[PET-OMat-S (machine-learned potential)] Eu2SeS3 (No. 44): average volume per atom = 25.5 Å³ per atom
[hybrid DFT (HSE06)] φ-In2Ag, substitutional Zr impurity at the In site, 1 in every 16 substituted: density of states within about 0.4 eV of the Fermi energy = 0.374 states/eV per atom
[MACE-MPA-0 (machine-learned potential)] BiAgSr (No. 186), (11-20) surface plane, 7.3 Å thick film: surface energy σ = 0.53 J m⁻²
[DFT (LDA)] CuRh5 (No. 123): density of states within about 0.2 eV of the Fermi energy = 1.339 states/eV per atom